First-principles data

## hexagonal La2O3 (P-3m1), Cr on La's site, charge -1, spin 2, about C1 symmetry, nucleus: La with 7 O at 2.34 to 2.96 Å, 3.98 Å from the atom with the most spin
DFT-HSE06 results
remark: hardly checked against measurements for such a metal; the isotropic part lacks core polarization
principal ¹³⁹La hyperfine coupling of smallest magnitude: 2.14 MHz
lanthanum-139 principal hyperfine constant A2 (second largest in magnitude): 2.35 MHz
principal ¹³⁹La hyperfine coupling of largest magnitude: 2.86 MHz